DFT results

According to r2SCAN+rVV10, Sr2CaLaTe4 [P2/m, #10] has a σ_abs/V for a small spherical nanoparticle in water at λ = 400–700 nm of 1.8 μm²/μm³ and a σ_abs/V for a small spherical nanoparticle in water at λ = 700–1350 nm of 11 μm²/μm³.
According to r²SCAN, Pt12In3Sn [P4/mmm, #123] has a σ_abs/V for a small spherical nanoparticle in water at λ = 400–700 nm of 12 μm²/μm³ and a σ_abs/V for a small spherical nanoparticle in water at λ = 700–1350 nm of 3.0 μm²/μm³.
At the r²SCAN level, Y3C2 [R-3c, #167] shows a σ_abs/V for a small spherical nanoparticle in water at λ = 400–700 nm of 17 μm²/μm³ and a σ_abs/V for a small spherical nanoparticle in water at λ = 700–1350 nm of 5.9 μm²/μm³.
At the r2SCAN+U level, Ca2Fe2O7 [Fd-3m, #227] shows a σ_abs/V for a small spherical nanoparticle in water at λ = 400–700 nm of 19 μm²/μm³ and a σ_abs/V for a small spherical nanoparticle in water at λ = 700–1350 nm of 6.9 μm²/μm³.
According to r²SCAN, IrCu5Ga2 [Pbam, #55] has a σ_abs/V for a small spherical nanoparticle in water at λ = 400–700 nm of 17 μm²/μm³ and a σ_abs/V for a small spherical nanoparticle in water at λ = 700–1350 nm of 3.7 μm²/μm³.
At the r²SCAN level, SrYGe3 [Cmcm, #63] shows a σ_abs/V for a small spherical nanoparticle in water at λ = 400–700 nm of 13 μm²/μm³ and a σ_abs/V for a small spherical nanoparticle in water at λ = 700–1350 nm of 7.1 μm²/μm³.
According to r²SCAN, MgRuSb [P4/nmm, #129] has a σ_abs/V for a small spherical nanoparticle in water at λ = 400–700 nm of 14 μm²/μm³ and a σ_abs/V for a small spherical nanoparticle in water at λ = 700–1350 nm of 6.0 μm²/μm³.
According to r²SCAN, CaNb6Sn6 [P6/mmm, #191] has a σ_abs/V for a small spherical nanoparticle in water at λ = 400–700 nm of 14 μm²/μm³ and a σ_abs/V for a small spherical nanoparticle in water at λ = 700–1350 nm of 5.2 μm²/μm³.